Task: estimate the rev-vdW-DF2 result for Si2H6 on acac-precovered (3.4 nm⁻²) Si-terminated CoSi2(111) (1.49 nm² cell, acac: acetylacetonate) (remark: the layer has a lower arrangement that the search missed).
Answer: maximum Si-H bond length within the adsorbate 1.50 angstrom and adsorbate Si–Si bond length 2.35 angstrom

Q: What does rev-vdW-DF2 give for Si2H6 adsorbed on Si-terminated PtSi(011) (b < a < c) precovered with 6.3 Cl nm⁻² (A = 1.58 nm²)?
A: The maximum Si-H bond length within the adsorbate is 1.50 angstrom and the adsorbate Si–Si bond length is 2.35 angstrom.